Simulation summary

[HSE06] w-AlN, Ti at the Al position neighboring a H interstitial defect, charge -2, spin 1, about Cs symmetry, nucleus: Ti with 1 H at 1.76 Å and 4 N at 2.11 to 2.19 Å, part of the defect and with the most spin (remark: transition-metal guests' couplings missed their lab check; much of the isotropic part may be the PAW potential's error; the orbital term is left out, and may be large): isotropic ⁴⁷Ti hyperfine coupling a = 30.8 MHz
[r2SCAN+rVV10] Ca single atom + 2 V_Se2 (adjacent columns) in free-standing 1H-WSe2 monolayer (remark: not checked against measurements; an electronic state is unsure; the highest hop lies on one face, not in the crossing; assumes that the spin changes freely; leaving the opening costs more): barrier to pass through the sheet from where it lands = 1.86 eV
[PBEsol on HSE06 geometries] sapphire (Al2O3), C at the Al position neighboring La at the Al position, charge -2, spin 1/2, about C1 symmetry, nucleus: C with 2 O at 1.41 to 1.43 Å, 1 Al at 2.11 Å and 1 La at 2.78 Å, part of the defect and with the most spin: isotropic ¹³C hyperfine coupling a = 195 MHz, axial ¹³C hyperfine coupling b (A∥ = a + 2b) = 77.2 MHz, net spin on the atom (in its Voronoi cell) = 0.676 electrons
[PBEsol] α-cristobalite SiO2(101) slab bearing 4.9 single silanols (≡Si-OH) per square nanometer of surface, band of the O-H stretch of weakly hydrogen-bonded OH bonded to Si (the lower in wavenumber of 2 such; 3 modes per cell) at the reacting site before the step O-SiMe3* + BCl3 → O-BCl2* + SiMe3Cl (earlier: SiMe3(NMe2) binds at O-H and loses NMe2 as HNMe2), 1.6 nm² cell (remark: such values missed their lab check in r2SCAN+rVV10): harmonic wavenumber (intensity-weighted mean) = 3490 cm-1
[PBEsol on r2SCAN geometries] hexagonal AlV2C (P63/mmc, hexagonal), Mg diffusing by the vacancy mechanism, on Al's site, paired with a vacancy of Al (remark: the same calculation in r2SCAN missed its lab check; diffusion in real samples may be far faster): activation energy of diffusion with equilibrium vacancies (against bulk Al) = 3.83 eV
[HSE06] regular O atom near the interface of Al2O3 on As-terminated In0.5Ga0.5As(001), 1.0 Å into the amorphous Al2O3 from interface 1, the upper As-terminated (001) face of In0.5Ga0.5As against Al2O3, total charge +1, reaction: H in a bond of the channel → H on the interface's O (remark: one path at one site in one model; not checked against measurements): forward barrier = 0.70 eV, reverse barrier = 0.51 eV, reaction energy (final less initial state) = 0.19 eV
[r²SCAN] wurtzite GaN, B at the Ga position neighboring a Li interstitial defect, charge +1, Cs symmetry, local vibrational mode: the 6th highest of 9, in a phonon gap (remark: its lab check passed, but had no case like this): harmonic wavenumber = 442 cm-1, harmonic wavenumber (¹⁰B in place of ¹¹B at the defect's B) = 446 cm-1, harmonic wavenumber (¹⁵N in place of ¹⁴N at an N 1.79 Å from the defect's B) = 438 cm-1
[RPBE on rescaled r2SCAN geometries] one additional F atom incorporated in an amorphous Ta50N32O18 matrix, mean over cells, without zero-point energy (remark: not checked against measurements; a site's energy may be too low, if the glass itself settled; a cell of the glass isn't fully settled; a most stable site has a host atom moved to another place, and a lower one may have been missed; a learned potential made the glass): solution energy at the most stable site (per atom, from F2 gas) = -3.70 eV